Computed values

## calcium metavanadate (CaV2O6) (C2/m), -0.5% [010] uniaxial strain
DFT (PBEsol) results
remark: doubtful
hole conductivity effective mass (directional harmonic mean): 3.750 mₑ

## KCdPS4 (I-4)
DFT (LDA) results
remark: doubtful
hole conductivity effective mass (directional harmonic mean): 3.071 mₑ

## La4SiO8 (C2/m)
DFT (PBEsol) results
remark: doubtful: two programs disagree under PBEsol
hole conductivity effective mass (directional harmonic mean): 3.493 mₑ

## SnGeSe2 (Pm), +1.5% uniaxial strain along [010]
DFT (LDA) results
hole conductivity effective mass (directional harmonic mean): 0.339 mₑ

## rhombohedral dibismuth tritelluride, uniaxial [0001] strain of +2.4%, laterally clamped
DFT (LDA) results
remark: doubtful: the gap is so narrow that the bands may be inverted
hole conductivity effective mass (directional harmonic mean): 0.072 mₑ
experimental value: unstrained Bi2Te3 (R-3m): hole mass 0.2 m_e (300 K)

## Mg2HfZrN4 (P2/m), ε_biax = +2% in the (001) plane, all other strains zero
MGGAC results
hole conductivity effective mass (directional harmonic mean): 0.507 mₑ

## Ca4Zr4O11 (Amm2)
DFT (r2SCAN) results
remark: doubtful
hole conductivity effective mass (directional harmonic mean): 1.452 mₑ

## YInPb2O7 (Imma)
r2SCAN+rVV10 results
hole conductivity effective mass (directional harmonic mean): 0.967 mₑ

## C16H11BrO (P21/c), at 2 GPa
r2SCAN+D3(BJ)-ATM results
hole conductivity effective mass (directional harmonic mean): 2.988 mₑ

## Li2MgI4 (Imma)
DFT (r2SCAN) results
remark: doubtful
hole conductivity effective mass (directional harmonic mean): 0.883 mₑ

## BiNO2F6 (Cmmm)
DFT (LDA) results
remark: doubtful: it relaxed to a cell whose proportions differ from the given one's by over 8%
hole conductivity effective mass (directional harmonic mean): 3.219 mₑ

## Zn8SeTe7 (Pmm2)
DFT (LDA) results
hole conductivity effective mass (directional harmonic mean): 0.178 mₑ

## Ne (Im-3m), +1% biaxial strain in the (001) plane
HSE06+D3 results
remark: doubtful: two programs disagree under rVV10
hole conductivity effective mass (directional harmonic mean): 6.009 mₑ

## Hf2SnGeO8 (I-4m2), +0.75% [110]/[001] shear strain
DFT (PBEsol) results
remark: doubtful
hole conductivity effective mass (directional harmonic mean): 1.602 mₑ

## LaAlP2O6 (R-3m), fixed LaAlB2O6 cell
DFT (r2SCAN) results
remark: doubtful
hole conductivity effective mass (directional harmonic mean): 2.096 mₑ

## Sr2AgO2I (R-3m)
SCAN results
hole conductivity effective mass (directional harmonic mean): 0.729 mₑ
median of the optical transition energies: 7.217 eV